* Bi2Au3NaKCs in #160: r2SCAN+SOC energy relative to the composition-weighted average of CsNa2Au3Bi2 and CsK2Au3Bi2 in their R-3m forms 13.19 meV per atom